First-principles data

[a learned potential, harmonic, on a structure that the potential relaxed and DFT didn't] AsIr3Te3 (space group P6_3/m), element: Te: frequency of the softest zone-centre optic mode with a machine-learning interatomic potential (negative when imaginary) = -19 cm^-1, maximum phonon frequency at Γ from a machine-learned interatomic potential (no NAC) = 195 cm^-1, lowest vibrational wavenumber among modes that double the unit cell (machine-learned force field, negative when imaginary) = -18 cm^-1, largest imaginary phonon frequency from a machine-learning potential (given as negative, 0 if none) = -19 cm^-1, highest phonon frequency from a machine-learned interatomic potential = 219 cm^-1
[PET-MAD, harmonic (on a structure that the potential relaxed and DFT didn't)] SrGa2Sn4 (space group Pm), element: Sr: frequency of the softest zone-centre optic mode with a machine-learning interatomic potential (negative when imaginary) = 42 cm^-1, maximum phonon frequency at Γ from a machine-learned interatomic potential (no NAC) = 216 cm^-1, lowest vibrational wavenumber among modes that double the unit cell (machine-learned force field, negative when imaginary) = 33 cm^-1, largest imaginary phonon frequency from a machine-learning potential (given as negative, 0 if none) = 0 cm^-1, highest phonon frequency from a machine-learned interatomic potential = 218 cm^-1, MLIP-predicted mean phonon wavenumber = 119 cm^-1
[a learned potential, harmonic, on a structure that the potential relaxed and DFT didn't] O6Sc2W (space group P2_12_12_1): frequency of the softest zone-centre optic mode with a machine-learning interatomic potential (negative when imaginary) = 58 cm^-1, maximum phonon frequency at Γ from a machine-learned interatomic potential (no NAC) = 858 cm^-1, lowest vibrational wavenumber among modes that double the unit cell (machine-learned force field, negative when imaginary) = 50 cm^-1, largest imaginary phonon frequency from a machine-learning potential (given as negative, 0 if none) = 0 cm^-1, highest phonon frequency from a machine-learned interatomic potential = 858 cm^-1, MLIP-predicted mean phonon wavenumber = 391 cm^-1
[a learned potential, harmonic, on a structure that the potential relaxed and DFT didn't] O6TeW (space group R-3), element: Te: frequency of the softest zone-centre optic mode with a machine-learning interatomic potential (negative when imaginary) = 158 cm^-1, maximum phonon frequency at Γ from a machine-learned interatomic potential (no NAC) = 996 cm^-1, lowest vibrational wavenumber among modes that double the unit cell (machine-learned force field, negative when imaginary) = 63 cm^-1, largest imaginary phonon frequency from a machine-learning potential (given as negative, 0 if none) = 0 cm^-1, highest phonon frequency from a machine-learned interatomic potential = 1006 cm^-1, MLIP-predicted mean phonon wavenumber = 418 cm^-1